We ran DFT-r2SCAN on triclinic K2F13 (P-1, #2) and found that its fully spin-polarised energy range at the top of the valence band is 0.00 eV and its absolute difference between majority- and minority-spin CBM energies is 0.58 eV.
When orthorhombic Ba4FeGa2S6F4 (Pnma, #62) is calculated with DFT-r2SCAN, the fully spin-polarised energy range at the top of the valence band is 0.93 eV and the absolute difference between majority- and minority-spin CBM energies is 1.50 eV.
We ran r2SCAN+U on cubic Ba2YCrO6 (Fm-3m, #225) and found that its fully spin-polarised energy range at the top of the valence band is 0.35 eV and its absolute difference between majority- and minority-spin CBM energies is 0.92 eV.
When monoclinic Eu2Mg3H10 (C2/m, #12) is calculated with DFT-r2SCAN, the fully spin-polarised energy range at the top of the valence band is 2.49 eV and the absolute difference between majority- and minority-spin CBM energies is 0.45 eV.